Computed values

Compound & Space group & Case & Functional & Remark & Result \\
\hline
ε-TiH2 & I4/mmm & - & DFT (r2SCAN) & - & electronic DOS in a window of about ±0.2 eV centered on the Fermi energy 0.317 states/eV per atom \\
C54 TiGe2 & - & - & DFT (LDA) & - & electronic DOS in a window of about ±0.2 eV centered on the Fermi energy 0.358 states/eV per atom \\
SnS2 & P63/mmc & - & PBE+D3(BJ)+SOC & doubtful & electronic DOS in a window of about ±0.2 eV centered on the Fermi energy 0.138 states/eV per atom \\
ordered HgTe0.5S0.5 & Fmmm & - & DFT (PBEsol) & - & electronic DOS in a window of about ±0.2 eV centered on the Fermi energy 0.462 states/eV per atom \\
WReSe4 & P-6m2 & - & optB88-vdW & - & electronic DOS in a window of about ±0.2 eV centered on the Fermi energy 0.564 states/eV per atom; DOS spin polarization near E_F 28.55 %; max. atomic spin moment m_s 0.487 μ_B \\
AgCu5Sn2 & Pm & - & revPBE & - & electronic DOS in a window of about ±0.2 eV centered on the Fermi energy 0.263 states/eV per atom \\
SiTe3S & Cm & - & optB88-vdW & - & electronic DOS in a window of about ±0.2 eV centered on the Fermi energy 0.309 states/eV per atom \\
BaTaTe3 & P63/mmc & P = 4.5 GPa & DFT (LDA) & - & electronic DOS in a window of about ±0.2 eV centered on the Fermi energy 0.453 states/eV per atom \\
CaFeO2 & P4/mmm & - & DFT (PBEsol) & - & electronic DOS in a window of about ±0.2 eV centered on the Fermi energy 0.456 states/eV per atom; Fermi-surface average of v_F 3.773 10⁵ m/s; DOS spin polarization near E_F -56.87 %; max. atomic spin moment m_s 2.558 μ_B \\
LuPtNiSi2 & I4mm & - & revPBE & - & electronic DOS in a window of about ±0.2 eV centered on the Fermi energy 0.433 states/eV per atom \\
CoMnO3 & R-3 & -1.6% biaxial strain in the (0001) plane & DFT (PBEsol) & not the ground state & electronic DOS in a window of about ±0.2 eV centered on the Fermi energy 0.836 states/eV per atom; DOS spin polarization near E_F -40.38 %; max. atomic spin moment m_s 2.699 μ_B; avg. in-plane stress (+ = tension) -5.011 GPa \\
Ta4Ru2N3 & C2/m & +0.75% biaxial strain in the (001) plane & LAK & - & electronic DOS in a window of about ±0.2 eV centered on the Fermi energy 0.524 states/eV per atom \\
Fe6GaSn & P-6m2 & collinear AFM, moments changing sign from one (0001) plane to the next & DFT (PBE) & - & electronic DOS in a window of about ±0.2 eV centered on the Fermi energy 1.075 states/eV per atom; DOS spin polarization near E_F 1.31 %; max. atomic spin moment m_s 2.065 μ_B; total energy with respect to the ferromagnetically initialised solution 172.7 meV per Fe atom \\
Mn2CoPt & P4/mmm & - & DFT (PBEsol) & - & electronic DOS in a window of about ±0.2 eV centered on the Fermi energy 0.545 states/eV per atom; Fermi-surface average of v_F 3.442 10⁵ m/s; DOS spin polarization near E_F 62.91 %; max. atomic spin moment m_s 3.387 μ_B \\
Pt2Ga & P-62m & - & rSCAN & - & electronic DOS in a window of about ±0.2 eV centered on the Fermi energy 0.448 states/eV per atom \\
Ca2Pb3Si3 & P-4m2 & - & r²SCAN+D3(BJ) & - & electronic DOS in a window of about ±0.2 eV centered on the Fermi energy 0.342 states/eV per atom \\